First-principles data

Calculations on the titanium–hafnium complex (Ti_Al–Hf_Al) in wurtzite AlN (charge 0, spin 1, about C1 symmetry, nucleus: N with 3 Al at 1.88 to 1.90 Å and 1 Hf at 2.09 Å, 4.8 Å from the atom with the most spin) with PBEsol on HSE06 geometries yield a ¹⁴N isotropic hyperfine coupling constant of 2.82 MHz, a dipolar hyperfine coupling T of ¹⁴N (A∥ = A_iso + 2T) of 0.55 MHz, a quadrupolar coupling constant CQ for nitrogen-14 of -0.75 MHz and a site spin magnetisation (Voronoi-cell integration) of 0.034 electrons.